{"formula": "Hf2TaNb3N6", "sg": "P3m1", "xc": "DFT (r2SCAN)", "a-axis length [Å]": 3.019, "unit cell dimension c [Å]": 16.63}
{"formula": "Pd2Au5Ag", "sg": "Pbam", "case": "Cd replacing Au (Cd_Au) (site 1 of 3), 1/20 substitution", "xc": "DFT (r2SCAN)", "a-axis length [Å]": 5.756, "lattice parameter b [Å]": 11.51, "unit cell dimension c [Å]": 4.066, "average nearest-neighbor distance at the 12-coordinate dopant site [Å]": 2.879, "per-atom volume change ΔV/V_0 [%]": 0.310}
{"formula": "Au3Ag2Bi3", "sg": "P63/mcm", "case": "In replacing Ag (In_Ag), 1/8 substitution", "xc": "DFT (r2SCAN)", "a-axis length [Å]": 8.592, "unit cell dimension c [Å]": 5.738, "average nearest-neighbor distance at the 8-coordinate dopant site [Å]": 2.946, "per-atom volume change ΔV/V_0 [%]": 0.948}
{"formula": "Hf4InBi", "sg": "Cmmm", "xc": "DFT (r2SCAN)", "a-axis length [Å]": 5.208, "lattice parameter b [Å]": 9.826, "unit cell dimension c [Å]": 5.195, "D_calc [g/cm³]": 12.96, "average nearest-neighbor distance [Å]": 3.063, "avg. distance from Hf to its 14 NNs [Å]": 3.276}
{"formula": "tetragonal VIr", "case": "Co replacing Ir (Co_Ir), 1/16 substitution", "xc": "DFT (r2SCAN)", "a-axis length [Å]": 2.729, "unit cell dimension c [Å]": 3.632, "average nearest-neighbor distance at the 12-coordinate dopant site [Å]": 2.623, "per-atom volume change ΔV/V_0 [%]": -0.898}
{"formula": "In4Ga3As3Sb4", "sg": "P1", "case": "Cd replacing In (Cd_In) (site 1 of 4), 1/8 substitution", "xc": "DFT (r2SCAN)", "a-axis length [Å]": 4.313, "lattice parameter b [Å]": 9.850, "unit cell dimension c [Å]": 10.72, "average nearest-neighbor distance at the 4-coordinate dopant site [Å]": 2.719, "per-atom volume change ΔV/V_0 [%]": -0.459}
{"formula": "hexagonal GaTe", "sg": "P63/mmc", "case": "Rh replacing Te (Rh_Te), 1/16 substitution", "xc": "r²SCAN+D3(BJ)", "a-axis length [Å]": 4.053, "unit cell dimension c [Å]": 16.30, "average nearest-neighbor distance at the 3-coordinate dopant site [Å]": 2.381, "per-atom volume change ΔV/V_0 [%]": -4.880}
{"formula": "Y5AgIn4", "sg": "P4/mmm", "case": "Cd replacing In (Cd_In) (14-fold site), 1/16 substitution", "xc": "DFT (r2SCAN)", "a-axis length [Å]": 3.608, "unit cell dimension c [Å]": 19.95, "average nearest-neighbor distance at the 14-coordinate dopant site [Å]": 3.447, "per-atom volume change ΔV/V_0 [%]": -0.026}